First-principles data

| crystal | symmetry | case | experiment | method | remark | result |
|---|---|---|---|---|---|---|
| CHf2N(001) slab | I41/amd, No. 141 | 9.1-Å-thick slab | - | PBEsol | doubtful | work function Φ 3.0 eV |
| AgAlCo(110) slab | I4mm, No. 107 | 8.2-Å-thick slab | - | r²SCAN+rVV10 | doubtful: it includes the strain energy of another functional's geometry | surface energy 1.9 J m-2 |
| monoclinic HfO2(100) slab | - | 5.0-Å-thick slab | - | PBEsol | - | IP 7.4 eV |
| OSc4 | Pm-3m, No. 221 | neutral O self-interstitial, O-rich case, periodic cell with 35 atoms | - | HSE06 | doubtful: it includes the strain energy of another functional's geometry | formation energy E_f -6.5 eV |
| Cd3Mg2S3Te2(11-20) slab | R3m, No. 160 | 8.5-Å-thick slab | - | WC | - | IP 5.4 eV |
| ClINbSe2 | P-1, No. 2 | - | - | LDA | - | calculated max. energy gap near EF 0.856 eV; calculated occupied-unoccupied gap 0.856 eV |
| wadsleyite (Mg2O4Si) | - | - | formation enthalpy = -2139 kJ/mol (wadsleyite, 298 K) | LDA | doubtful: it includes the strain energy of another functional's geometry | formation energy per atom -3.2 eV/atom |
| BrCl2IPdRb2 | Amm2, No. 38 | - | - | HSE06 | - | GH 5.89 GPa; polycrystalline Young's modulus (Hill) 14.72 GPa; mixing energy relative to Rb2PdCl3I and Rb2PdBr3I in the Amm2 structure -0.283 meV atom⁻¹; Poisson's ratio (Voigt–Reuss–Hill average) 0.249; longitudinal sound speed in the polycrystalline material 2.236 km/s; polycrystalline shear wave velocity 1.292 km/s |
| Al2As3In(100) slab | Pmn21, No. 31 | 12.3-Å-thick slab | - | HISS | - | calculated minimum direct band gap 2.181 eV |
| chalcopyrite BCuS2 | - | Co substitutional on B, 1 of 10 replaced | - | PBEsol | - | net magnetic moment of the simulation cell (spin only) 2 Bohr magnetons; largest local magnetic moment (spin contribution) 1.451 Bohr magnetons |
| TiSi2-type Al2Ru | - | Fe substitutional on Ru, 1 of 16 replaced | - | r2SCAN | - | a 4.700 Å; lattice constant b 7.965 Å; lattice parameter c 8.769 Å; avg. dopant–NN distance (10 neighbors) 2.612 Å; volume change per atom -0.476 % |
| C2Hf2Zr | R-3m, No. 166 | - | - | HSEsol | - | DOS within ~0.4 eV of EF 0.371 states/eV per atom |
| MgZn4S3Te2 | R3m | (11-20) surface, 8.0 Å film | - | r2SCAN | - | calculated band gap 2.6 eV |
| Ag3BaSn(100) slab | I4mm, No. 107 | 9.9-Å-thick slab | - | PBEsol | - | surface energy 0.8 J m-2 |
| MgYAl | P-62m | (10-10) surface, 6.3 Å film | - | HSE06 | - | work function Φ 2.8 eV |
| CLa3Sb | P63/mmc, No. 194 | - | - | r2SCAN | - | DOS within ~0.2 eV of EF 0.961 states/eV per atom |
| Ni9HfTi8 | P31m | - | - | MACE-MPA-0 (machine-learned potential) | - | GH 24.29 GPa; polycrystalline Young's modulus (Hill) 68.75 GPa; elastic constant C11 176.3 GPa; elastic constant C12 121.3 GPa; elastic constant C13 111.1 GPa; elastic constant C33 179.0 GPa |
| Mg3NiO4 | Cmmm | - | - | HSE06 | - | net magnetic moment μ 0.2 Bohr magnetons per atom |
| HfNi4Al3 | P4/mmm | neutral Hf vacancy, 32-atom cell, from the pure elements | - | r2SCAN | - | formation energy E_f 2.9 eV |
| Se4SnZn3 | I-42m, No. 121 | - | - | PET-OMAD-S (machine-learned potential) | - | formation energy per atom -0.5 eV/atom |
| Fe2HgPd12Zn | I4/mmm, No. 139 | - | - | r2SCAN | - | DOS within ~0.4 eV of EF 0.730 states/eV per atom; spin polarization near EF -23.58 %; largest local magnetic moment (spin contribution) 3.500 Bohr magnetons; mixing energy relative to FePd6Zn and FePd6Hg in the P4/mmm structure 7.640 meV atom⁻¹ |
| HfO8Zr3 | Cm, No. 8 | neutral vacancy on the Zr sublattice (site 3 of 3), periodic cell with 36 atoms | - | r2SCAN | - | average outward relaxation of the first-neighbor shell around the defect 0.217 Å; maximum atomic displacement in the host lattice 0.451 Å |
| B4Nb3V | Cm, No. 8 | - | - | RPA@r²SCAN | - | formation energy per atom -0.8 eV/atom |
| AuGaN2Zr4(11-20) slab | P-6m2, No. 187 | 4.9-Å-thick slab | - | HSE06 | - | calculated band gap 0.0 eV |
| Al4CdSSb4(11-20) slab | R3m, No. 160 | 8.7-Å-thick slab | - | WC | doubtful: it includes the strain energy of another functional's geometry | surface energy 0.6 J m-2 |
| Sn3GeSe4S4 | P1 | - | - | r²SCAN+D3(BJ) | - | harmonic average of the effective mass of holes over crystal directions 0.590 mₑ; mixing energy relative to GeSeS and SnSeS in the Pc structure 0.441 meV atom⁻¹ |
| In2Ga2BAs5 | I-4m2 | (100) surface, 4.0 Å film | - | PBEsol | - | calculated band gap 0.5 eV |
| STeZn2 | Cm, No. 8 | neutral vacancy on the S sublattice (site 1 of 3), supercell size: 36 atoms, reference: pure elements | - | LDA | doubtful: it includes the strain energy of another functional's geometry | formation energy E_f 4.2 eV |
| GaB4As5 | Imm2 | (100) surface, 3.5 Å film | - | HSE06 | - | electron affinity 3.8 eV |
| Cu2InZr | - | (110) film, around 9 angstroms thick, outermost copper swapped out for silver | - | PBEsol | - | work function Φ 4.7 eV |
| SnGe7C2 | I-4m2 | neutral C-on-Ge antisite (site 4 of 4), 50-atom cell, from the pure elements | - | PET-OMAD-S (machine-learned potential) | - | formation energy E_f 1.0 eV |
| PbGe2Br6 | R-3m | neutral Li interstitial, 36-atom cell, from the pure elements | - | rVV10 | - | formation energy E_f -0.7 eV |